Calculated properties

1T-titanium(IV) telluride (space group P$\bar{3}$m1), neutral vacancy on the tellurium sublattice ($\mathrm{V_{Te}}$), 27-atom cell; r²SCAN+D3(BJ); avg. 1NN radial relaxation around the defect (+ outward, − inward): 0.313 Å; maximum host-atom displacement: 0.321 Å
ordered In$_{0.5}$Ga$_{0.5}$S (space group R3m); LDA (remark: without LO-TO splitting); highest optical phonon frequency at Γ: 332 1/cm
TiZrHfSe$_6$ (space group P3m1), zirconium-site lutetium ($\mathrm{Lu_{Zr}}$), 1 in 4; PBE+D3(BJ); average DOS within approximately ±0.4 eV of the Fermi level: 0.241 states/eV per atom
ordered W$_{0.5}$Mo$_{0.5}$O$_3$ (space group P4mm), neutral tungsten on the molybdenum site ($\mathrm{W_{Mo}}$), 32-atom cell; PBEsol; avg. 1NN radial relaxation around the defect (+ outward, − inward): 0.011 Å; maximum host-atom displacement: 0.018 Å